DFT results

tetragonal pentamolybdenum trisilicide (I4/mcm); DFT-r2SCAN; interband part of Im ε(ω) at a photon energy of 3 eV 21; interband part of Im ε(ω) at a photon energy of 5 eV 12
MoAlSi (Fdd2); DFT-r2SCAN; interband part of Im ε(ω) at a photon energy of 3 eV 12; interband part of Im ε(ω) at a photon energy of 5 eV 20
NiRhZn4 (C2/m); DFT-r2SCAN; interband part of Im ε(ω) at a photon energy of 3 eV 11; interband part of Im ε(ω) at a photon energy of 5 eV 8.0
BaSr2In2Sb4 (C2/m); r2SCAN+rVV10; interband part of Im ε(ω) at a photon energy of 3 eV 14; interband part of Im ε(ω) at a photon energy of 5 eV 7.6
LiIn2PaTe4 (P2/m); r2SCAN+rVV10; interband part of Im ε(ω) at a photon energy of 3 eV 12; interband part of Im ε(ω) at a photon energy of 5 eV 10
Ni3IrZn4 (Pmmm); DFT-r2SCAN; interband part of Im ε(ω) at a photon energy of 3 eV 8.7; interband part of Im ε(ω) at a photon energy of 5 eV 9.7
Sc2In2S (R-3m); DFT-r2SCAN; interband part of Im ε(ω) at a photon energy of 0.5 eV 60; interband part of Im ε(ω) at a photon energy of 0.75 eV 32; interband part of Im ε(ω) at a photon energy of 1 eV 22; interband part of Im ε(ω) at a photon energy of 1.25 eV 22; interband part of Im ε(ω) at a photon energy of 1.5 eV 21; interband part of Im ε(ω) at a photon energy of 2 eV 14
SrMgAu2In (I-4m2); DFT-r2SCAN; interband part of Im ε(ω) at a photon energy of 0.5 eV 80; interband part of Im ε(ω) at a photon energy of 0.75 eV 37; interband part of Im ε(ω) at a photon energy of 1 eV 33; interband part of Im ε(ω) at a photon energy of 1.25 eV 22; interband part of Im ε(ω) at a photon energy of 1.5 eV 20; interband part of Im ε(ω) at a photon energy of 2 eV 8.0